| crystal | symmetry | case | theory | remark | electron work function [eV] |
|---|---|---|---|---|---|
| tetragonal Ti4RuAg(110) surface | P4/mmm | 6.4-Å-thick slab | PBEsol | - | 4.17 |
| TaSe2 (tantalum diselenide) | - | antimony incorporated on the tantalum sublattice (Sb_Ta) in a sheet, sublattice concentration 1/12 | LDA | doubtful | 5.74 |